HSE06 predicts that a (001)-oriented Ca2Pd6Sb surface (C2/m) (12.1 Å film) has a workfunction of 4.41 eV.

LDA gives Va_In[0] (site 3 of 3) in In3GaAl3N7 (R3m) (42-atom cell) (remark: doubtful: the moment doesn't fit the electron count, so bands are partly filled on this k-mesh) a calculated energy of the lowest unoccupied state relative to the highest occupied state of 0.000 eV.

PET-OMat-S (machine-learned potential) gives a vanadium atom occupying a Ta lattice site (site 2 of 2) in ordered TaW0.5Mo0.5N2 (P2/m) (1 in 8) a substitutional energy of -0.04 eV.

r2SCAN+D3(BJ)+SOC predicts that CaPdAuAg (I-4m2) has a density of states N(E) averaged over approximately EF ± 0.2 eV of 0.251 states/eV per atom and a Fermi-surface average of vF of 8.897 10⁵ m/s.

HSE06+D3(BJ) gives HfZrSnS2Se4 (Cm) a calculated Eg of 0.99 eV.

MACE-MPA-0 (machine-learned potential) gives a (10-10)-oriented Ru3Co2 surface (P-3m1) (4.6 Å film) a specific surface energy of 2.32 J/m².

PET-OMat-S (machine-learned potential) gives a neutral Co-on-Sn antisite in MnCo2Sn (P4/mmm) (32-atom cell, from the pure elements) a formation enthalpy of 0.63 eV.

vdW-DF2 gives a (100)-oriented Si2CSn surface (Fmm2) (16.5 Å film) an EA of 4.19 eV.

HSE06 gives a (100)-oriented Sc2Co2Si surface (Immm) (5.6 Å film) (remark: doubtful: it includes the strain energy of another functional's geometry) a specific surface energy of 1.84 J/m².

PBEsol predicts that a (100)-oriented CaMgCu surface (P4/nmm) (4.2 Å film) has a specific surface energy of 0.74 J/m².

r2SCAN+rVV10 predicts that a sheet of Cu2CrS4 has an EA of 5.11 eV.

r²SCAN predicts that Zn_Al in β-Al2TiO5 (Cmcm) (1 in 12) has an a of 3.599 Å, a unit-cell parameter b of 9.378 Å, a lattice parameter c of 9.740 Å, an average distance from the dopant site to its 6 nearest neighbors of 2.030 Å and a change in average atomic volume of 1.250 %.

PBEsol gives the (11-20) surface of MgLaNi2Ga2 (P-3m1) (6.3 Å film) a density of states N(E) averaged over approximately EF ± 0.2 eV of 0.773 states/eV per atom.

rVV10 predicts that a sheet of SiTe2 (P21/c) (2 layers) has a calculated Eg of 0.83 eV.

sX-LDA gives InSb3S6 (Cmc21) a calculated lowest direct bandgap of 1.712 eV.

LDA predicts that a nanosheet of LiSnBr3 (Cmc21) (1 layer) has an electron effective mass m* of 0.43 m₀.

LDA predicts that Cu_Nb[0] (3-fold site) in Nb2CuCS2 (P3m1) (24-atom cell) has a density of states N(E) averaged over approximately EF ± 0.4 eV of 0.307 states/eV per atom.

PBEsol predicts that a neutral W vacancy (site 1 of 2) in TaW2CrN4 (P1) (32-atom cell, from the pure elements) has a formation enthalpy of 0.15 eV.

PBEsol predicts that V (Im-3m) has an a of 2.958 Å, a ρ of 6.536 g/cm^3, a mean NN distance of 2.562 Å and a smallest interatomic separation of 2.562 Å. Experimentally, it has a = 3.03 Å (bcc) and a density of 6.1 g/cm³ (bcc).

SevenNet-l3i5 (machine-learned potential) predicts that Mg5Zn2O7 (Immm) has a formation energy of -2.30 eV per atom.

HISS gives a (100)-oriented CuBiS2 surface (Fdd2) (7.6 Å film) a calculated Eg of 1.91 eV. Experiment gives bulk CuBiS2 (Pnma) a band gap of 1.65 eV.

HSE06 gives a (001)-oriented KTcO3 surface (P21/m) (19.6 Å film) a calculated Eg of 2.52 eV.

LDA predicts that a (101)-oriented Ru2CoCuAl2 surface (P4/mmm) (8.3 Å film) (remark: doubtful: it includes the strain energy of another functional's geometry) has a specific surface energy of 2.95 J/m².

LDA gives a (110)-oriented TiNbO4 surface (I41md) (4.7 Å film) a density of states N(E) averaged over approximately EF ± 0.2 eV of 0.631 states/eV per atom.